Calculated properties

bare (111)-oriented copper surface, surface Cu atom (bonded to 9 Cu, and to Zr of the adsorbate; 0.1 Å above the adsorbate-free surface's top heavy atom) beside intact adsorbed Zr(NMe2)4, coverage 0.67 per nm² by r2SCAN on r2SCAN+rVV10 geometries → Bader charge of Cu (ground state) -0.11 e, Bader charge of Cu (with the core hole, counting its charge) 0.37 e
HfN [Fm-3m], Cu on Hf's site at the coherent twin boundary through the cations on (111) by r2SCAN meta-GGA → Bader charge of Cu (on the site nearest the fault plane) 0.48 e, distance from Cu to its nearest atom (on the site nearest the fault plane) 2.242 Å, Bader charge of Cu (far from the fault) 0.63 e, distance from Cu to its nearest atom (far from the fault) 2.111 Å, relaxation volume (far from the fault) -0.7 Å³
bare, unpassivated (111) Cu<sub>2</sub>O, surface Cu atom (bonded to H and O, and to Si of the adsorbate; 0.6 Å below the adsorbate-free surface's top heavy atom) beside reacted SiH4 (split into SiH3 (on Cu and O) and H (on Cu)), coverage 0.81 per nm² by r2SCAN on r2SCAN+rVV10 geometries (remark: another termination may be more stable; the surface is metastable, as it has a lower form; includes a rearrangement of the slab; other products may be lower) → Bader charge of Cu (ground state) 0.40 e, Bader charge of Cu (with the core hole, counting its charge) 0.93 e